[r²SCAN] Ga-Zn-O in the amorphous phase (Ga:Zn at. ratio 1:1), O atom (bonded to 2 Ga and 1 Zn; 3.23 Å from the defect) at an O vacancy (charge 0; the missing O was bonded to 2 Ga and 1 Zn; nearest metals Zn at 1.5 Å, Ga at 1.6 Å, Ga at 2.5 Å, Zn at 3.0 Å and Ga at 3.3 Å) (remark: not checked against measurements; a learned potential made the glass; with the core hole its sign may differ): ΔEB(O 1s, initial state) with respect to the pristine-film O average = 0.34 eV, initial-state chemical shift of the O 1s XPS binding energy from the same atom's defect-free value = 0.10 eV
[r²SCAN] In-Ga-Zn oxide (amorphous, 4:1:1 metal atomic ratio), O atom (bonded to 2 In and 1 Ga; 2.30 Å from the defect) at interstitial H (charge +1; as a hydroxyl; nearest metals Ga at 2.3 Å, Ga at 2.6 Å, In at 2.7 Å, Zn at 3.2 Å and In at 3.2 Å) (remark: not checked against measurements; a learned potential made the glass; without the cell's charged background, about 0.2 eV higher per unit of positive charge; with the core hole its sign may differ): ΔEB(O 1s, initial state) with respect to the pristine-film O average = -0.14 eV, initial-state chemical shift of the O 1s XPS binding energy from the same atom's defect-free value = 0.10 eV